r2SCAN run on orthorhombic KTiTaO₅ (space group #62) finished: lattice thermal conductivity along the a axis at 300 K from the Boltzmann transport equation with r2SCAN = 2.17 W/mK, κL along b at 300 K (r2SCAN, phonon BTE) = 4.30 W/mK, c-axis phonon thermal conductivity κph at T = 300 K (Boltzmann transport equation, r²SCAN meta-GGA) = 0.88 W/mK, phonon mean free path at which the normalized cumulative κL reaches 0.5 (BTE with r2SCAN, T = 300 K) = 8.2 nm, lattice contribution to the thermal conductivity at 300 K (directional average, single isotope per element, r2SCAN + BTE) = 2.46 W/mK, four-phonon scattering fraction for heat-carrying modes at 300 K from the Boltzmann transport equation with r2SCAN = 10.2 %
r2SCAN+rVV10 run on hexagonal ordered W₀.₇₅Mo₀.₂₅Se₂ (space group #187) finished: lattice thermal conductivity along the a axis at 300 K from the Boltzmann transport equation with r2SCAN = 53.89 W/mK, κL along b at 300 K (r2SCAN, phonon BTE) = 53.89 W/mK, c-axis phonon thermal conductivity κph at T = 300 K (Boltzmann transport equation, r²SCAN meta-GGA) = 1.40 W/mK, phonon mean free path at which the normalized cumulative κL reaches 0.5 (BTE with r2SCAN, T = 300 K) = 140.3 nm, lattice contribution to the thermal conductivity at 300 K (directional average, single isotope per element, r2SCAN + BTE) = 39.51 W/mK, four-phonon scattering fraction for heat-carrying modes at 300 K from the Boltzmann transport equation with r2SCAN = 2.0 %
r2SCAN run on orthorhombic NaBaBr₃ (space group #63) finished: lattice thermal conductivity along the a axis at 300 K from the Boltzmann transport equation with r2SCAN = 0.77 W/mK, κL along b at 300 K (r2SCAN, phonon BTE) = 0.45 W/mK, c-axis phonon thermal conductivity κph at T = 300 K (Boltzmann transport equation, r²SCAN meta-GGA) = 0.77 W/mK, phonon mean free path at which the normalized cumulative κL reaches 0.5 (BTE with r2SCAN, T = 300 K) = 5.3 nm, lattice contribution to the thermal conductivity at 300 K (directional average, single isotope per element, r2SCAN + BTE) = 0.66 W/mK, four-phonon scattering fraction for heat-carrying modes at 300 K from the Boltzmann transport equation with r2SCAN = 15.0 %
r2SCAN+rVV10 run on rhombohedral ordered Ga₀.₂Al₀.₈P (space group #160) finished: lattice thermal conductivity along the a axis at 300 K from the Boltzmann transport equation with r2SCAN = 64.41 W/mK, κL along b at 300 K (r2SCAN, phonon BTE) = 64.41 W/mK, c-axis phonon thermal conductivity κph at T = 300 K (Boltzmann transport equation, r²SCAN meta-GGA) = 31.11 W/mK, phonon mean free path at which the normalized cumulative κL reaches 0.5 (BTE with r2SCAN, T = 300 K) = 223.8 nm, lattice contribution to the thermal conductivity at 300 K (directional average, single isotope per element, r2SCAN + BTE) = 54.03 W/mK, four-phonon scattering fraction for heat-carrying modes at 300 K from the Boltzmann transport equation with r2SCAN = 7.1 %